r²SCAN predicts that orthorhombic Cs7Au5O2 (Immm) has a rms displacement at 298 K (Cs, a) of 0.189 Å, a rms displacement at 298 K (Cs, b) of 0.178 Å, a rms displacement at 298 K (Cs, c) of 0.193 Å, a rms displacement at 298 K (Au, a) of 0.239 Å, a rms displacement at 298 K (Au, b) of 0.184 Å and a rms displacement at 298 K (Au, c) of 0.211 Å. r²SCAN gives monoclinic LaAsO3 (P2_1/m) a rms displacement at 298 K (La, a) of 0.074 Å, a rms displacement at 298 K (La, b) of 0.088 Å, a rms displacement at 298 K (La, c) of 0.078 Å, a rms displacement at 298 K (As, a) of 0.068 Å, a rms displacement at 298 K (As, b) of 0.082 Å and a rms displacement at 298 K (As, c) of 0.070 Å. r2SCAN+rVV10 predicts that DyCo(CN)6·4H2O (Cmcm) has a rms displacement at 298 K (Dy, a) of 0.090 Å, a rms displacement at 298 K (Dy, b) of 0.097 Å, a rms displacement at 298 K (Dy, c) of 0.087 Å, a rms displacement at 298 K (Co, a) of 0.089 Å, a rms displacement at 298 K (Co, b) of 0.091 Å and a rms displacement at 298 K (Co, c) of 0.089 Å. r²SCAN gives rhombohedral scandium oxide (R-3c) a rms displacement at 298 K (Sc, c) of 0.065 Å, a rms displacement at 298 K (Sc, perpendicular to c) of 0.062 Å, a rms displacement at 298 K (O, c) of 0.075 Å and a rms displacement at 298 K (O, perpendicular to c) of 0.070 Å. r²SCAN predicts that trigonal InAlWO6 (P-31c) has a rms displacement at 298 K (In, c) of 0.061 Å, a rms displacement at 298 K (In, perpendicular to c) of 0.067 Å, a rms displacement at 298 K (Al, c) of 0.074 Å, a rms displacement at 298 K (Al, perpendicular to c) of 0.060 Å, a rms displacement at 298 K (W, c) of 0.063 Å and a rms displacement at 298 K (W, perpendicular to c) of 0.053 Å. r²SCAN predicts that kyawthuite (bismuth antimonate) has a rms displacement at 298 K (Bi, a) of 0.083 Å, a rms displacement at 298 K (Bi, b) of 0.068 Å, a rms displacement at 298 K (Bi, c) of 0.080 Å, a rms displacement at 298 K (Sb, a) of 0.053 Å, a rms displacement at 298 K (Sb, b) of 0.057 Å and a rms displacement at 298 K (Sb, c) of 0.054 Å. r²SCAN gives monoclinic La(CN2)F (P2_1/m) a rms displacement at 298 K (N, a) of 0.088 Å, a rms displacement at 298 K (N, b) of 0.113 Å, a rms displacement at 298 K (N, c) of 0.103 Å, a rms displacement at 298 K (F, a) of 0.110 Å, a rms displacement at 298 K (F, b) of 0.092 Å and a rms displacement at 298 K (F, c) of 0.097 Å. r²SCAN predicts that monoclinic La2MgPdO6 (P2_1/c) has a rms displacement at 298 K (La, a) of 0.073 Å, a rms displacement at 298 K (La, b) of 0.074 Å, a rms displacement at 298 K (La, c) of 0.072 Å, a rms displacement at 298 K (Mg, a) of 0.069 Å, a rms displacement at 298 K (Mg, b) of 0.069 Å and a rms displacement at 298 K (Mg, c) of 0.070 Å. r²SCAN gives monoclinic strontium aluminosilicate (C2/c) a rms displacement at 298 K (Si, a) of 0.077 Å, a rms displacement at 298 K (Si, b) of 0.083 Å, a rms displacement at 298 K (Si, c) of 0.077 Å, a rms displacement at 298 K (O, a) of 0.107 Å, a rms displacement at 298 K (O, b) of 0.110 Å and a rms displacement at 298 K (O, c) of 0.103 Å. r²SCAN gives orthorhombic bismuth scandate (Pnma) a rms displacement at 298 K (O, a) of 0.091 Å, a rms displacement at 298 K (O, b) of 0.095 Å and a rms displacement at 298 K (O, c) of 0.087 Å. r²SCAN gives orthorhombic LaNiSn (Pnma) a rms displacement at 298 K (La, a) of 0.089 Å, a rms displacement at 298 K (La, b) of 0.088 Å, a rms displacement at 298 K (La, c) of 0.100 Å, a rms displacement at 298 K (Ni, a) of 0.123 Å, a rms displacement at 298 K (Ni, b) of 0.107 Å and a rms displacement at 298 K (Ni, c) of 0.104 Å. r²SCAN gives rhombohedral Li8PtO6 (R-3) a rms displacement at 298 K (Li, c) of 0.107 Å, a rms displacement at 298 K (Li, perpendicular to c) of 0.106 Å, a rms displacement at 298 K (Pt, c) of 0.054 Å, a rms displacement at 298 K (Pt, perpendicular to c) of 0.053 Å, a rms displacement at 298 K (O, c) of 0.080 Å and a rms displacement at 298 K (O, perpendicular to c) of 0.077 Å. r²SCAN predicts that AgHg2PO4 (Pbam) has a rms displacement at 298 K (P, a) of 0.094 Å, a rms displacement at 298 K (P, b) of 0.086 Å, a rms displacement at 298 K (P, c) of 0.077 Å, a rms displacement at 298 K (O, a) of 0.128 Å, a rms displacement at 298 K (O, b) of 0.116 Å and a rms displacement at 298 K (O, c) of 0.099 Å. r²SCAN predicts that orthorhombic SrNiIn4 (Cmcm) has a rms displacement at 298 K (Sr, a) of 0.098 Å, a rms displacement at 298 K (Sr, b) of 0.096 Å, a rms displacement at 298 K (Sr, c) of 0.106 Å, a rms displacement at 298 K (Ni, a) of 0.096 Å, a rms displacement at 298 K (Ni, b) of 0.097 Å and a rms displacement at 298 K (Ni, c) of 0.095 Å. r²SCAN predicts that tetragonal tricopper silicide (I4/mmm) has a rms displacement at 298 K (Cu, c) of 0.083 Å, a rms displacement at 298 K (Cu, perpendicular to c) of 0.083 Å, a rms displacement at 298 K (Si, c) of 0.079 Å and a rms displacement at 298 K (Si, perpendicular to c) of 0.078 Å. r²SCAN predicts that tetragonal Cu2ZnMnS4 (I-42m) has a rms displacement at 298 K (S, c) of 0.106 Å and a rms displacement at 298 K (S, perpendicular to c) of 0.107 Å. r²SCAN gives orthorhombic BaNi2Ge (Pmmn) a rms displacement at 298 K (Ge, a) of 0.076 Å, a rms displacement at 298 K (Ge, b) of 0.087 Å and a rms displacement at 298 K (Ge, c) of 0.121 Å. r2SCAN+rVV10 gives monoclinic RhTeCl (C2/m) a rms displacement at 298 K (Cl, a) of 0.115 Å, a rms displacement at 298 K (Cl, b) of 0.103 Å and a rms displacement at 298 K (Cl, c) of 0.101 Å. r2SCAN+rVV10 gives InGaSb2 (I-42d) a rms displacement at 298 K (In, c) of 0.122 Å, a rms displacement at 298 K (In, perpendicular to c) of 0.118 Å, a rms displacement at 298 K (Ga, c) of 0.111 Å, a rms displacement at 298 K (Ga, perpendicular to c) of 0.114 Å, a rms displacement at 298 K (Sb, c) of 0.107 Å and a rms displacement at 298 K (Sb, perpendicular to c) of 0.107 Å. r2SCAN+rVV10 predicts that monoclinic Rb2GeS3 (C2/m) has a rms displacement at 298 K (Rb, a) of 0.179 Å, a rms displacement at 298 K (Rb, b) of 0.178 Å, a rms displacement at 298 K (Rb, c) of 0.163 Å, a rms displacement at 298 K (Ge, a) of 0.139 Å, a rms displacement at 298 K (Ge, b) of 0.131 Å and a rms displacement at 298 K (Ge, c) of 0.124 Å. r²SCAN predicts that NiAs-type magnesium selenide has a rms displacement at 298 K (Mg, c) of 0.095 Å, a rms displacement at 298 K (Mg, perpendicular to c) of 0.109 Å, a rms displacement at 298 K (Se, c) of 0.088 Å and a rms displacement at 298 K (Se, perpendicular to c) of 0.084 Å. r²SCAN predicts that orthorhombic Ca2PtO4 (Pbam) has a rms displacement at 298 K (Ca, a) of 0.073 Å, a rms displacement at 298 K (Ca, b) of 0.089 Å, a rms displacement at 298 K (Ca, c) of 0.066 Å, a rms displacement at 298 K (Pt, a) of 0.058 Å, a rms displacement at 298 K (Pt, b) of 0.057 Å and a rms displacement at 298 K (Pt, c) of 0.048 Å. r2SCAN+rVV10 gives monoclinic Tl2HfSe3 (P2_1/m) a rms displacement at 298 K (Tl, a) of 0.166 Å, a rms displacement at 298 K (Tl, b) of 0.160 Å, a rms displacement at 298 K (Tl, c) of 0.160 Å, a rms displacement at 298 K (Hf, a) of 0.107 Å, a rms displacement at 298 K (Hf, b) of 0.092 Å and a rms displacement at 298 K (Hf, c) of 0.109 Å. r2SCAN+U gives ZnNiFe4O8 (R3m) a rms displacement at 298 K (Zn, c) of 0.072 Å, a rms displacement at 298 K (Zn, perpendicular to c) of 0.072 Å, a rms displacement at 298 K (Ni, c) of 0.060 Å, a rms displacement at 298 K (Ni, perpendicular to c) of 0.068 Å, a rms displacement at 298 K (Fe, c) of 0.070 Å and a rms displacement at 298 K (Fe, perpendicular to c) of 0.064 Å.